Within ωB97X-D3(BJ), the gas-phase reaction Mo(MeCp)(CO)(NO) + Si(OH)2(OSiH3)2 → MoH(OSi(OH)(OSiH3)2)(MeCp)(CO)(NO) (second reactant: a molecular model of a geminal silanol; surface modeled: silica) is found to have a H-O distance (broken bond, in the product) of 3.51 Å, a H-O Mayer bond order (broken bond, in the product) of 0.00, a Mo-H distance (new bond in the product) of 1.69 Å, a Mo-H Mayer bond order (new bond in the product) of 0.77, a Mo-O distance (new bond in the product) of 2.04 Å and a Mo-O Mayer bond order (new bond in the product) of 0.67.

NbPtGe in Pnma, orthorhombic (DFT-r2SCAN optimised structure, b0 < a0 < c0) was studied in DFT-PBEsol, where its product ρλ of resistivity and mean free path (constant mean free path, along a) equals 20.8 ×10⁻¹⁶ Ω m², its product ρλ of resistivity and mean free path (constant mean free path, along b) equals 21.5 ×10⁻¹⁶ Ω m², its product ρλ of resistivity and mean free path (constant mean free path, along c) equals 18.7 ×10⁻¹⁶ Ω m² and its product ρλ of resistivity and mean free path (constant mean free path, from the conductivity's mean over directions) equals 20.3 ×10⁻¹⁶ Ω m².

H_i near the interfaces of HfO2 with a SiO2 interlayer on Si(110) (0.1 Å into the amorphous SiO2 from interface 3, the second interface of SiO2 with HfO2, bonded to 1 O at charge +1, bonded to 2 Hf at charge -1) was studied in HISS (remark: one site in one model; one charge is only metastable; the same calculation in HSE06 missed its lab check), where its transition level above valence band of Si (+1/0) equals 2.61 eV.

antipolar orthorhombic Pbca Hf0.5Zr0.5O2 with a silicon cation fraction of 6.25% (film constrained in plane to the (001) net of the polar phase, biaxially strained by -1%, own lowest-energy orientation, alloy modeled by one Hf15Zr15Si2O64 SQS) was studied in DFT-PBEsol (remark: not checked against measurements; the monoclinic phase is strongly distorted), where its energy relative to the monoclinic film equals 41.6 meV per formula unit.

gaseous FNO (name: nitrosyl fluoride) was studied in CCSD(T)//ωB97X-D3(BJ) (remark: not checked against measurements), where its vertical ionization energy equals 13.02 eV, its adiabatic ionization energy (the cation is in loosely held pieces) equals 11.68 eV, its vertical electron affinity equals 0.14 eV, its adiabatic electron affinity (the anion is much stretched) equals 1.19 eV and its anion vertical detachment energy (the anion is much stretched) equals 2.06 eV.

Within one-shot HSE06 on r²SCAN+rVV10 orbitals and geometries, a substrate-free Hf0.5Zr0.5O2 film with a thickness of 8 cation layers, cut parallel to the (011) plane of the polar Pca21 crystal (polar axis along c, alternating Hf/Zr layers, 1 F⁻ added to the positive face and 1 F substituted for O on the negative face per 1×2 cell (75 Å²)) (remark: this method missed its lab check; the k-mesh can miss a band edge) is found to have an ionisation energy (from the bulk band edge, polarization's positive face) of 8.04 eV and an ionisation energy (from the bulk band edge, polarization's negative face) of 8.25 eV.

Interstitial Al (Al(i)) in inverse spinel zinc orthostannate in P4_122, tetragonal (chemical potentials referenced to the elemental phases) was studied in DFT-HSE06 (remark: a lower state may be missing; the guest may have taken a host atom's site; not checked against measurements), where its formation energy with Fermi level in mid gap equals -4.78 eV, its most stable charge with Fermi level in mid gap equals 3 e and its formation energy with Fermi level at valence band top (charge +3) equals -9.78 eV.

Within DFT-r2SCAN, an In atom (with a share of the trapped electrons; neighbours O at 2.15, 2.26 and 2.30 Å; nearest metal In at 2.97 Å; 2.27 Å from the defect) at an O vacancy holding one H (charge -1; as H on metal; the missing O was bonded to 2 In and 2 Zn; nearest metals Zn at 2.1 Å, In at 2.2 Å, In at 2.3 Å, Zn at 2.3 Å and Ga at 3.4 Å) in low-density amorphous InGaZnO4 (5.24 g/cm³) (remark: a learned potential made the glass; it may ionize in a larger cell; metals trap two of the electrons, and in HSE06 such forms are almost never as stable as charge +1) is found to have a gain of s electrons in the atom's sphere (relative to the same atom without the defect) of 0.27.

Within scalar-relativistic r²SCAN, a neutral Pd atom interacting with a neutral Au atom in vacuum (lowest-energy electronic solution found) is found to have an energy of the next electron configuration found above the lowest (1.2 Å apart) of 0.54 eV, an energy of the next electron configuration found above the lowest (1.3 Å apart) of 0.17 eV, an energy of the next electron configuration found above the lowest (1.4 Å apart) of 0.46 eV, an energy of the next electron configuration found above the lowest (1.5 Å apart) of 0.58 eV, an energy of the next electron configuration found above the lowest (1.6 Å apart) of 0.57 eV and an energy of the next electron configuration found above the lowest (1.8 Å apart) of 0.45 eV.

Within transition-state theory with Eckart tunneling on ωB97M-V//ωB97X-D3(BJ), the gas-phase reaction Ru(C2H5)Cp(CO) + Si(NH2)4 → RuH(NHSi(NH2)3)(C2H5)Cp(CO) (second reactant: a molecular model of an amino group; surface modeled: silicon nitride) (remark: not checked against measurements) is found to have a log10 of the rate constant in cm³ molecule⁻¹ s⁻¹ (100 °C, high-pressure limit) of -27.9, a log10 of the rate constant in cm³ molecule⁻¹ s⁻¹ (200 °C, high-pressure limit) of -25.3, a log10 of the rate constant in cm³ molecule⁻¹ s⁻¹ (300 °C, high-pressure limit) of -23.5 and a log10 of the rate constant in cm³ molecule⁻¹ s⁻¹ (400 °C, high-pressure limit) of -22.3.

Within DFT-r2SCAN, substitutional Li on the Ga site complexed with interstitial F (Li(Ga)–F(i)) in gallium nitride (lowest-energy structure taken separately for each charge) (remark: the pair may not be bound; not checked against measurements) is found to have a transition level above valence band (-2/-3) of 1.86 eV, a pressure coefficient of the transition level's height above the valence band (-2/-3) of 9 meV/GPa and a pressure coefficient of the transition level's depth below the conduction band (-2/-3) of 27 meV/GPa.

Within DFT-HSE06, a threefold-coordinated Si atom with one dangling bond and three O neighbours, near the interface between SiO2 and Si(111) (in the amorphous SiO2, 4.8 Å away from interface 2) (remark: one site in one model; this method missed its lab check) is found to have a transition level above valence band of Si (+1/0) of 0.01 eV, a transition level below conduction band of Si (+1/0) of 1.11 eV, a transition level above valence band of amorphous SiO2 (+1/0) of 3.60 eV and a transition level below conduction band of amorphous SiO2 (+1/0) of 3.87 eV.

the gas-phase dipolar dissociation e⁻ + HfCl2(NH3) → HfCl2⁻ + NH3⁺ + e⁻ was studied in CCSD(T)//ωB97X-D3(BJ) (remark: not checked against measurements), where its thermochemical threshold energy at 0 K equals 9.56 eV.

Within r²SCAN on r²SCAN+rVV10 geometries, an O atom (in C10H12HfLaO3; bonded to H, Hf and La) of the adsorbed product of the step Hf-O-H* + LaCp3 → Hf-O-La(C5H5)2* + CpH (earlier: HfCl4 binds at O-H and loses Cl as HCl, then H2O replaces the grafted group's Cl with OH, releasing HCl (three times)) on α-cristobalite SiO2 (101) with silanol number αOH = 4.9 nm⁻² (single silanols) (surface concentration Γ = 0.61 nm⁻²) (remark: the product may have lower forms) is found to have a Bader charge of O (ground state) of -1.29 e, a Bader charge of O (with the core hole, counting its charge) of -0.83 e and an adsorbate's gain of Bader electrons with the core hole (which overstates the charge transfer) of 0.15.

Within optB88-vdW//rev-vdW-DF2, ScCl/Al3Sc(111) with mixed Al/Sc termination (remark: the same calculation in rev-vdW-DF2 missed its lab check) is found to have a formation energy (against Sc(s), HCl(g) and H2(g)) of -2.38 eV.

Within DD-RSH-CAM, substitutional Bi on the Si site (Bi(Si)) in β-silicon nitride in P6_3/m, hexagonal (remark: spin-orbit coupling matters here, and is left out; this method missed its lab check) is found to have a transition level above valence band (+1/-1) of 2.78 eV, a transition level below conduction band (+1/-1) of 4.10 eV, a transition level above valence band (-1/-2) of 5.58 eV, a transition level below conduction band (-1/-2) of 1.30 eV, a transition level above valence band (-2/-3) of 5.85 eV and a transition level below conduction band (-2/-3) of 1.04 eV.

A carbon divacancy (Va(C)–Va(C)) in 4H-silicon carbide in P6_3mc, hexagonal (C(k) and C(k) sites, total magnetization 1 μ_B (q = +1) and 0 μ_B (q = 0)) was studied in DFT-HSE06 (remark: such barriers missed their lab check, and real ones can be far lower), where its Marcus capture barrier (electron capture at charge +1) equals 0.48 eV, its classical capture barrier from the configuration-coordinate curves (hole capture at charge 0) equals 1.43 eV and its Marcus capture barrier (hole capture at charge 0) equals 0.73 eV.

the gas-phase dissociative ionization e⁻ + BCl2(OtBu) → BCl(OtBu)⁺ + Cl + 2 e⁻ was studied in PBE0-D3(BJ)//ωB97X-D3(BJ) (remark: not checked against measurements), where its thermochemical threshold energy at 0 K equals 11.15 eV.

One He atom in hydrogenated amorphous carbon (a-C:H) with 36% H (modelled as C96H54) (at one cell's lowest site, centred 2.92 Å from the nearest atom of the undisturbed glass, closest contact He to H 2.92 Å) was studied in r²SCAN+rVV10 (remark: not checked against measurements; the glass is a bond-switching model), where its solution energy (from the free gas, negative if bound) equals -0.05 eV and its zero-point correction to the solution energy equals 0.01 eV.

The reaction O-H* + HfCp(NMe2)3 → O-Hf(C5H5)(NMe2)2* + HNMe2 (HfCp(NMe2)3 = (cyclopentadienyl)tris(dimethylamido)hafnium) at a full inhibitor layer of butyltrihydroxysilane (bound by Si(nBu)(OH)3 + OH* → SiC4H11O3* + H2O; 4.2 per nm²), less one molecule per cell, on a-HfO2 slab with 6.7 surface OH per nm² (1.19 nm² slab cell, gas phase at 10 Pa) was studied in transition-state theory on HSE06-D3(BJ)//r²SCAN+rVV10 (remark: not checked against measurements; a lower path may exist; from a constrained structure, not a true saddle; one patch of a glass that a learned potential made; the reference layer relaxed to a lower form; with estimated vibrations), where its log10 of the rate constant of the reaction from the adsorbed state in s⁻¹ (250 °C) equals -36.9.

a substrate-free ZrO2 film 6 cation layers thick, cut parallel to the (010) plane of the monoclinic P21/c crystal (NH3 uptake: 2 per 27 Å² per face) was studied in HSE06 on r²SCAN+rVV10 geometries (remark: not checked against measurements; sensitive to the arrangement of H; the k-mesh can miss a band edge), where its electron affinity (from the bulk band edge, mean of both faces) equals 0.27 eV.

an MFM capacitor at 0 V (ferroelectric: Pca21 HfO2 (001), both electrodes: Si-terminated WSi2 (001)) (8 cation planes thick, tetragonal WSi2 strained to fit the film, abrupt single-domain model, polarization counted from cubic fluorite, at the interface that the polarization points toward) was studied in r²SCAN+rVV10 (remark: not checked against measurements; the film reconstructed here), where its distance from the film's outermost cations to the electrode's first plane equals 2.32 Å, its buckling of the electrode's first plane equals 0.08 Å, its Bader charge of the nearer half of the electrode equals -0.34 e/nm², its mean Bader charge of the film's outermost O equals -1.41 e and its greatest height of the film's O beyond its outermost cations equals 0.65 Å.

the gas-phase dissociative electron attachment e⁻ + InMe2(OCH2CF3) → InMe2 + OCH2CF3⁻ was studied in B2GP-PLYP-D3(BJ)//ωB97X-D3(BJ) (remark: not checked against measurements), where its thermochemical threshold energy at 0 K equals 1.26 eV.

Within r²SCAN+rVV10, lanthanum and molybdenum co-doped HfO2, antipolar orthorhombic phase (Pbca), at 6.25% and 3.12% of cation sites, respectively (stress-free, Hf29La2MoO64 SQS supercell, one configuration) is found to have an effective coordination number of La of 6.9, a mean bond length of La of 2.375 Å, an effective coordination number of Hf of 6.8, a mean bond length of Hf of 2.135 Å, an effective coordination number of Mo of 6.3 and a mean bond length of Mo of 1.972 Å.

Within r²SCAN+rVV10//rev-vdW-DF2, MoO2Br2* decomposition to MoO2Br* + Br* over Mo/N-terminated β-Mo2N(001) (remark: the same calculation in rev-vdW-DF2 missed its lab check; it probably has a faster way to split) is found to have an activation barrier from the adsorbed reactant of 0.18 eV and an energy of the transition state relative to the gas-phase reactant of -5.95 eV.

Within harmonic transition-state theory on rev-vdW-DF2, dissociation of adsorbed SiI2 into SiI* and I* on Si-terminated NbSi2(10-12) (remark: this method missed its lab check on barriers; a pose with a barely broken bond is lower) is found to have a log10 of the backward rate constant in s⁻¹ (300 °C, per site at unit coverages) of 3.9.

An F atom (in F3S; bonded to S; F-S 1.63 Å; one of 2 alike) of reacted SF4 (split into F3S (on Ru) and F (on Ru)) on bare (0001)-oriented ruthenium surface (surface concentration Γ = 0.99 nm⁻²) was studied in RPBE ΔSCF on r²SCAN+rVV10 geometries (remark: its lab check passed, but had no case like this; other products may be lower), where its core-level F 1s binding energy (from the Fermi level, calibrated to one measured line) equals 684.68 eV.

MgPd5P in P4/mmm, tetragonal (after r2SCAN structural relaxation) was studied in PBEsol + Boltzmann transport with a constant mean free path (remark: not checked against measurements), where its transverse orbital magnetoresistance Δρ/ρ (averaged over three axes, with field times mean free path at 100 T nm) equals 1.4 %, its transverse orbital magnetoresistance Δρ/ρ (averaged over three axes, with field times mean free path at 1000 T nm) equals 36 %, its longitudinal orbital magnetoresistance Δρ/ρ (averaged over three axes, with field times mean free path at 100 T nm) equals 0.41 % and its longitudinal orbital magnetoresistance Δρ/ρ (averaged over three axes, with field times mean free path at 1000 T nm) equals 9.2 %.

An O atom (bonded to 4 In at 2.08 to 2.40 Å) in glassy In2O3 (defect-free quenched configuration #1) was studied in DFT-r2SCAN (remark: such values missed their lab check; a learned potential made the glass), where its quadrupole coupling C_Q of ¹⁷O equals 4.03 MHz and its field-gradient asymmetry η equals 0.23.

Within ωB97X-D3(BJ), gaseous SrH⁺ (singlet, cation of: strontium monohydride) is found to have a zero-point energy of 0.089 eV and a harmonic wavenumber of 1442 cm-1.

Within optB88-vdW on rev-vdW-DF2 geometries, an ordered monolayer of the thiol C6HF5S (R-SH → RS* + ½ H2, R = pentafluorophenyl) on bare (111)-oriented gold surface (areal density 3.43 nm⁻², 2-molecule supercell) (remark: this kind of calculation missed its lab check; without the metal adatoms that real thiolates bind; such changes were mostly too negative; noisy by about 0.05 eV; without the herringbone reconstruction) is found to have a change in work function on coating of 0.17 eV.

Within rev-vdW-DF2, the Co(0001)-mediated conversion of the SiOC(CH3)(CHC(CH3)(O)) adsorbate to acetylacetonate and Si adspecies (acac: acetylacetonate) (remark: not checked against measurements) is found to have a reaction energy (each species adsorbed separately) of 0.03 eV.